DFT results

[r2SCAN-L] CrTiN (space group P4/nmm), neutral V_Cr center, pure-element reservoirs, 24-atom supercell (remark: doubtful: it includes the strain energy of another functional's geometry): formation energy = 2.07 eV
[r2SCAN+rVV10] Ni₁₁YSi (space group C2/m), neutral Y_Ni center (next to 12 Ni, 1 Si and 1 Y), pure-element reservoirs, 26-atom supercell (remark: doubtful: it includes the strain energy of another functional's geometry): formation energy = -0.60 eV
[rev-vdW-DF2] CdSnSeTe (space group R3m), neutral Te vacancy, 28-atom cell, from the pure elements: formation energy = 1.31 eV
[SG4] Al₃Zn₄La₂Si (space group P-4m2), neutral V_Al center (5-fold site), pure-element reservoirs, 40-atom supercell (remark: doubtful: it includes the strain energy of another functional's geometry): formation energy = 1.43 eV
[vdW-DF2] CuNi₃Y₂ (space group P6₃/mmc), neutral Cu_Y center, pure-element reservoirs, 36-atom supercell (remark: doubtful: it includes the strain energy of another functional's geometry): formation energy = -0.46 eV
[hybrid DFT (HSE06)] PtHfTe₄ (space group P-3m1), neutral V_Te center (next to 3 Hf), pure-element reservoirs, 24-atom supercell (remark: doubtful: it includes the strain energy of another functional's geometry): formation energy = 3.22 eV
[PET-MAD-S 1.6 (machine-learned potential)] Cu₆AgPt (space group P4/mmm), neutral V_Ag center, pure-element reservoirs, 32-atom supercell: formation energy = 1.25 eV
[DFT (PBEsol)] WV₂CrN₄ (space group P-6m2), neutral v_N center (next to 3 Cr and 3 V), pure-element reservoirs, 32-atom supercell: formation energy = 2.43 eV
[hybrid DFT (HSE06)] Pd₃IrNb₄Si₄ (space group Pm), neutral V_Si center (site 4 of 4), pure-element reservoirs, 24-atom supercell (remark: doubtful: it includes the strain energy of another functional's geometry): formation energy = 3.37 eV
[PET-MAD-S 1.6+D3(BJ) (machine-learned potential)] GaSeS (space group P1), neutral V_S center (3-fold site), pure-element reservoirs, 36-atom supercell: formation energy = 2.87 eV
[MACE-MPA-0 (machine-learned potential)] AlGa₅InSb₇ (space group Cm), neutral V_Ga center (site 5 of 5), pure-element reservoirs, 42-atom supercell: formation energy = 1.56 eV
[DFT (r2SCAN)] BiPd₉Ca₂ (space group P4/mmm), neutral V_Ca center, pure-element reservoirs, 24-atom supercell: formation energy = 3.96 eV
[DFT (r2SCAN)] Ti2Pt2Cu2InAl (space group P-4m2), neutral Ti-on-Al antisite, 32-atom cell, from the pure elements: formation energy = 1.00 eV
[PET-MAD-S 1.6 (machine-learned potential)] Nb₃TaP₄ (space group P1), neutral V_Nb center (site 3 of 4), pure-element reservoirs, 32-atom supercell: formation energy = 3.26 eV
[hybrid DFT (HSE06)] MgLiCsS₂ (space group I-4m2), neutral V_Li center, pure-element reservoirs, 25-atom supercell (remark: doubtful: it includes the strain energy of another functional's geometry): formation energy = 4.05 eV
[GAM] SnFe₅ (space group P-3m1), neutral Sn_Fe center (next to 12 Fe and 2 Sn), Sn-rich environment, 36 atoms per supercell (remark: doubtful: it includes the strain energy of another functional's geometry): formation energy = 1.36 eV